Computed values

Q: What does an optimally tuned hybrid (PBE-based) give for orthorhombic Zn2BeTe3 (space group Cmc2_1)?
A: The tuned short-range Fock exchange fraction α is 35.0 % and the ⟨r²⟩ − ⟨r⟩² of the Wannier function used for tuning is 3.22 Å².

Task: estimate the r²SCAN result for rhombohedral Cu3MgS8 (space group R-3).
Answer: polarization-dependent reflectance difference (633 nm) 3 points, imaginary part of the interband dielectric function averaged over 800–2500 nm 11.6, spectrally averaged (700–1350 nm) volume-normalised absorption of a small nanosphere in water 25.0 μm² per μm³ and spectrally averaged (400–700 nm) volume-normalised absorption of a small nanosphere in water 7.7 μm² per μm³

Task: estimate the r²SCAN result for orthorhombic NaCaNb2O6 (space group Pmn2_1).
Answer: G 93 GPa and tensile modulus 234 GPa

Task: estimate the r2SCAN+D4 result for Ga3AlTeSe3 (space group P1).
Answer: formation energy from the elements -0.64 eV atom⁻¹

Q: What does r²SCAN give for ScAg3 (space group I4/mmm)?
A: The volume per atom is 18.1 Å³/atom.

Task: estimate the r2SCAN+U result for monoclinic KNbWO6 (space group P2).
Answer: density 5.61 g cm⁻³ and ΔE vs. competing phases -10 meV atom⁻¹

Task: estimate the DD-r2SCANH with spin-orbit coupling result for Be2GeS4 (space group I-4).
Answer: DD-r2SCANH minimum direct gap minus fundamental gap 0.48 eV

Task: estimate the r²SCAN result for rhombohedral TmB2C (space group R-3m).
Answer: density 7.74 g cm⁻³, ΔE vs. competing phases 73 meV atom⁻¹ and density of states at the Fermi level 0.20 per eV per atom